Simulation summary

[r2SCAN+rVV10] C3H14F2N2O13S2U2 in P2_1, #4: formation energy = -1.4 eV/atom
[r2SCAN+rVV10] C6H18ClN3O7S in P31c, #159: elastic constant (C11) = 56.2 GPa, elastic constant (C12) = 28.6 GPa, elastic constant (C13) = 17.6 GPa, elastic constant (C33) = 47.0 GPa, elastic constant (C44) = 14.4 GPa, elastic constant (C15) = 3.6 GPa
[DFT (r2SCAN)] LaSc5Al3 in P6_3/mcm, #193: interband ε2 (0.5 eV) = 58, interband ε2 (0.75 eV) = 41, interband ε2 (1 eV) = 36, interband ε2 (1.25 eV) = 28, interband ε2 (1.5 eV) = 23, interband ε2 (2 eV) = 15
[DFT (r2SCAN)] UBe13 in Fm-3c, #226: bulk modulus = 115 GPa [lab value: bulk modulus = 93 GPa (cubic, adiabatic, approximate)]